First-principles data

Q: What does DFT-r2SCAN give for YPt2In2 (space group No. 164)?
A: The formation energy is -0.9 eV/atom.

Task: estimate the r2SCAN+rVV10 result for Ag2S (space group No. 129).
Answer: formation energy -0.1 eV/atom
In the lab, Ag2S (α) shows a formation enthalpy of -32 kJ/mol (298 K).

Q: What does DFT-r2SCAN give for BaMg2Au2Ga2 (space group R-3m)?
A: The formation energy is -0.6 eV/atom.

Q: What does r2SCAN+rVV10 give for NiSe (space group No. 166)?
A: The formation energy is -0.3 eV/atom.
In the lab, NiSe (phase not stated) shows a formation enthalpy of -14.1 kcal/mol, or -0.306 eV/atom (298 K).

Q: What does DFT-r2SCAN give for Ca2Pt3CuSb4 (space group No. 115)?
A: The formation energy is -0.7 eV/atom.

Task: estimate the DFT-r2SCAN result for Ba4CdIn (space group No. 123).
Answer: formation energy -0.3 eV/atom

Q: What does DFT-r2SCAN give for pyrochlore Hg2Ta2O7?
A: The formation energy is -2.2 eV/atom.

Task: estimate the r2SCAN+U+rVV10 result for Al2TiI4Br4 (space group No. 12).
Answer: formation energy -1.1 eV/atom

Q: What does r2SCAN+rVV10 give for Tl2MnTi2Se6 (space group No. 12)?
A: The formation energy is -1.0 eV/atom.

Q: What does DFT-r2SCAN give for TaCrSi4 (space group C2/m)?
A: The formation energy is -0.3 eV/atom.

Q: What does DFT-r2SCAN give for ordered Ba0.8Sr0.2HfO3 (space group No. 166)?
A: The formation energy is -3.6 eV/atom.

Task: estimate the DFT-r2SCAN result for LaCe3Ac4N8 (space group R-3m).
Answer: formation energy -1.4 eV/atom

Q: What does r2SCAN+rVV10 give for Ag2MgP2S6 (space group C2/c)?
A: The formation energy is -0.6 eV/atom.

Q: What does DFT-r2SCAN give for HgHfF6 (space group No. 148)?
A: The formation energy is -3.1 eV/atom.

Task: estimate the r2SCAN+rVV10 result for C11H13BrO2Se (space group No. 9).
Answer: formation energy -0.1 eV/atom

Q: What does r2SCAN+rVV10 give for C12H9Cl2NO4 (space group No. 2)?
A: The formation energy is -0.3 eV/atom.

Task: estimate the r2SCAN+rVV10 result for Yb3SbBr3 (space group No. 221).
Answer: formation energy -1.8 eV/atom

Q: What does DFT-r2SCAN give for ordered Sr0.5Ca0.5Pt4B (space group No. 191)?
A: The formation energy is -0.7 eV/atom.

Q: What does DFT-r2SCAN give for Ca2Pd4InSi3 (space group No. 115)?
A: The formation energy is -0.7 eV/atom.

Q: What does DFT-r2SCAN give for CoRhPt (space group No. 107)?
A: The formation energy is -0.1 eV/atom.

Q: What does DFT-r2SCAN give for Ba7Ag2Au2 (space group No. 44)?
A: The formation energy is -0.4 eV/atom.

Q: What does DFT-r2SCAN give for ScZrPd2Zn2 (space group No. 164)?
A: The formation energy is -0.6 eV/atom.

Task: estimate the DFT-r2SCAN result for RbTl2F8 (space group No. 12).
Answer: formation energy -2.0 eV/atom

Q: What does DFT-r2SCAN give for Zr2Nb4C3P3 (space group C2/c)?
A: The formation energy is -1.0 eV/atom.

Q: What does r2SCAN+U give for Li2MnGeO4 (space group No. 31)?
A: The formation energy is -2.2 eV/atom.

Task: estimate the DFT-r2SCAN result for SiO2 (space group No. 15).
Answer: formation energy -3.0 eV/atom
In the lab, SiO2 (phase not stated) shows a formation enthalpy of -910.9 kJ/mol (298.15 K, solid).

Task: estimate the DFT-r2SCAN result for Ca2Fe12P7 (space group No. 6).
Answer: formation energy -0.5 eV/atom

Q: What does DFT-r2SCAN give for RbK2SbF6 (space group No. 146)?
A: The formation energy is -2.8 eV/atom.

Task: estimate the r2SCAN+U result for Mg4Mn5Te3O18 (space group No. 15).
Answer: formation energy -2.0 eV/atom

Q: What does r2SCAN+rVV10 give for La6SnSb2Te3 (space group No. 12)?
A: The formation energy is -1.6 eV/atom.

Q: What does DFT-r2SCAN give for NbRh6Sn (space group P4/mmm)?
A: The formation energy is -0.5 eV/atom.

Task: estimate the DFT-r2SCAN result for ScPd5Sb (space group No. 123).
Answer: formation energy -0.7 eV/atom